At the DFT-PBE level, a thin (110)-oriented layer of NiAl (about 12 Å thick, with Pt for the outermost Al) shows a density of states within about 0.2 eV of the Fermi energy of 0.613 states/eV per atom. According to DFT (LDA), SnPtS4 (space group P2/m) has a calculated minimum direct energy gap of 0.974 eV.